Within PBE+D3(BJ), Ga substituting for Ti in TiSnS4 (C2/m) (16.7% Ga) is found to have a unit-cell parameter a of 12.55 Å, a unit-cell parameter b of 3.548 Å, a cell parameter along the c axis of 6.250 Å, an average nearest-neighbor distance at the 6-coordinate dopant site of 2.488 Å and a ΔV_atom/V_atom of 0.032 %.
A two-dimensional crystal of Hf₃S₅Se (#8) (1 layer) was studied in PBE+D3(BJ), where its directionally averaged hole effective mass (harmonic mean) equals 0.230 m_e.
A two-dimensional crystal of TaVO₅ (#11) (2 layers) was studied in GGA-PBE, where its electron affinity equals 6.84 eV.
Within MACE-MPA-0+D3(BJ) (machine-learned potential), a neutral vacant tellurium site (Vac_Te) in α-tellurium dioxide (24-atom cell, O-rich) is found to have a defect formation energy of 1.51 eV.
Within SevenNet-l3i5 (machine-learned potential), MgIn₂N₂ (#166) is found to have a mean atomic volume of 14.9 A^3/atom.
Within GGA-PBEsol, TiRhCoAl (#99) is found to have a density of states within about 0.4 eV of the Fermi energy of 0.691 states/eV per atom.
In experiments on Si0.5Ge0.5 (alloy, amorphous), the optical gap is 1.45 eV (film, hydrogenated a-Si,Ge:H, about 50 at.% Ge, glow discharge, Tauc plot). Neutral antisite silicon on the germanium sublattice (Si_Ge) (site 5 of 5) in ordered Si₀.₅Ge₀.₅ (#44) (30-atom cell) was studied in GGA-PBE, where its computed maximum bandgap in the neighbourhood of the Fermi energy equals 0.452 eV and its computed E_LUMO − E_HOMO equals 0.452 eV.
Within DFT-LDA, the (112̄0) ordered ZnSe₀.₈Te₀.₂ surface (#160) (6.0 Å film) is found to have an electron affinity of 4.01 eV.